## near-interface V_Ge at SiO2/relaxed Si0.25Ge0.75(001), 6.1 Å within the Si0.25Ge0.75 at interface 2, 3×Ge + 1×Si bonds at the site, EF = VBM(Si0.25Ge0.75), referenced to Ge
r2SCAN results
remark: one site in one model; not checked against measurements
defect formation energy in charge state 0: 3.39 eV
defect formation energy in charge state -1: 3.40 eV
defect formation energy in charge state -3: 4.39 eV
defect formation energy in charge state -4: 5.27 eV

## aqueous reaction of HF with Si(NH2)2(OH)–NHSiH3 (a molecular model of silicon nitride) to cleave the Si–N linkage, plus 6 explicit H2O, etchant conc. 1 M, proceeding associatively
ωB97M-V/SMD//B3LYP-D4 results
remark: this method missed its lab check
Int3 adduct free energy vs. free reactants (25 °C): -49.2 kJ/mol
free energy of the fourth transition state (forming the Si–F bond) with respect to the isolated reactants at 25 °C: -14.4 kJ/mol
ΔG_IM4 relative to the sum of the isolated reactants (adduct, T = 25 °C): -62.8 kJ/mol
Gibbs energy change from the isolated reactants to the fifth transition state (H transfer) at 25 °C: -30.5 kJ/mol
free energy of intermediate 5 (adduct) at 25 °C with respect to the separated reactants: -33.1 kJ/mol
Gibbs energy at 25 °C of the sixth reaction intermediate (adduct) minus that of the separated reactants: -30.8 kJ/mol

## Si2N2O [Cmc21], vacancy of O next to interstitial H, charge +1, atom: Si with 3 N at 1.69 Å and 1 H at 1.70 Å, 1.7 Å from the defect
PBEsol ΔSCF on r2SCAN geometries results
remark: such values missed their lab check; the H fills the vacancy; the frozen core may make Si's shifts 10 to 20% too large
Si 2p core-level shift (CLS) referenced to the ideal bulk crystal: 0.79 eV

## 5-layer WSe2 multilayer with the stacking sequence AbA CaC AbA CaC AcA, site order: bottom to top, uppercase = anion
rev-vdW-DF2 results
remark: not checked against measurements; sensitive to the choice of valence shells
interlayer E_bind (per interface): 22.63 meV Å⁻²

## gaseous BH2(OtBu), name: (tert-butoxy)borane
G0W0@ωB97X-D3(BJ)//ωB97X-D3(BJ) results
remark: not checked against measurements
binding energy of occupied level 14, counted from the highest, with levels of like energy grouped: 22.8 eV
binding energy of occupied level 15, counted from the highest, with levels of like energy grouped: 25.5 eV
binding energy of occupied level 16, counted from the highest, with levels of like energy grouped: 31.6 eV

## gaseous La(iPrCp), name: (isopropylcyclopentadienyl)lanthanum
binary-encounter-Bethe (BEB) theory on G0W0 levels//ωB97X-D3(BJ) results
remark: not checked against measurements; a ground state's spin is unsure; spin-contaminated
total cross section for ionization by electron impact at 50 eV: 29.5 Å²
total cross section for ionization by electron impact at 70 eV: 29.7 Å²
total cross section for ionization by electron impact at 100 eV: 27.9 Å²
total cross section for ionization by electron impact at 200 eV: 21.2 Å²
total cross section for ionization by electron impact at 500 eV: 12.0 Å²
total cross section for ionization by electron impact at 1000 eV: 7.21 Å²

## gas-phase oxygen transfer Ru(cymene) + N2O → RuO(cymene) + N2, cymene: p-cymene
ωB97X-D3(BJ) (ωB97X-V for some structures) results
298 K reaction entropy at 1 bar: -16.9 J/(mol K)
zero-point energy difference (products minus reactants): -0.3 kJ/mol

## α-quartz SiO2, Bi incorporated on the Si sublattice, charge 0, spin 1/2, about C1 symmetry, nucleus: O with 1 Si at 1.60 Å and 1 Bi at 2.02 Å, 3.15 Å from the atom with the most spin
HSE06 results
atomic p spin population ρp (PAW sphere): 0.053 electrons

## hydroxylated anatase TiO2(001), with 4.7 terminal OH per nm², Ti atom (in F2HOTi; bonded to 2 F and O, and to 2 O of the surface) of the adsorbed product of the step O-TiF3* + H2O → O-TiF2(OH)* + HF (earlier: TiF4 binds at O-H and loses F as HF), coverage 0.78 per nm²
HSE06 ΔSCF on r2SCAN+rVV10 geometries results
remark: its lab check passed, but had no case like this; the real surface's full reconstruction is left out; the product may have lower forms; less sure, as electrons probably drifted into a level that the hole pulls down; less sure for a transition metal in a compound
ΔEB(Ti 2p3/2) relative to the substrate line: 0.29 eV

## amorphous In-Ga-Zn oxide (In:Ga:Zn = 2:1:3), O atom (neighbours Zn at 2.02 Å (which has 4 O), Zn at 2.04 Å (4 O), In at 2.12 Å (5 O), Zn at 2.21 Å (5 O); 2.69 Å from the defect) at an O vacancy (charge +2; the missing O was bonded to 2 In and 1 Zn; nearest metals Zn at 2.1 Å, In at 2.2 Å, In at 2.3 Å, In at 3.3 Å and Zn at 3.5 Å), 1 eV broadening, energy scale calibrated to ZnO's measured peak
LAK with a full core hole on r2SCAN geometries results
remark: such values missed their lab check; a learned potential made the glass
photon energy at which the O K-edge absorption cross section first reaches 0.25 Mb: 531.13 eV
centroid energy of the O K-edge absorption spectrum between 528 and 548 eV: 538.42 eV
photon energy of the 1st of 2 absorption maxima at the oxygen K edge: 533.8 eV
O K-edge XAS peak position (peak 2 of 2): 539.8 eV

## one extra Tl atom in 7% F fluorosilicate glass (SiOF), ensemble mean over amorphous models, lowest-energy site in each
HSE06 on r2SCAN geometries results
remark: not checked against measurements; the glass is a bond-switching model; a charge between them is left out, as it didn't stay on the guest; inside a band
(3+/+) level relative to the valence band maximum: -0.99 eV

## interstitial F in amorphous In-Ga-Zn-O with an In:Ga:Zn atomic ratio of 4:1:1, per-site values, averaged
HSE06 + transition-state theory with r2SCAN prefactors results
remark: a learned potential made the glass; not checked against measurements; a lower hop is often missed; one hop doesn't show how mobile it is
log₁₀(k/s⁻¹) for the lowest-barrier F hop to another site, q = -1, 100 °C: -0.4
log₁₀(k/s⁻¹) for the lowest-barrier F hop to another site, q = -1, 250 °C: 3.4
log₁₀(k/s⁻¹) for the lowest-barrier F hop to another site, q = -1, 400 °C: 5.5